DFT results

InPtSr (#157), Cd_In, on 1 of 9 sublattice sites | DFT-HSE06 | DOS near EF (about ±0.4 eV): 0.414 states/eV per atom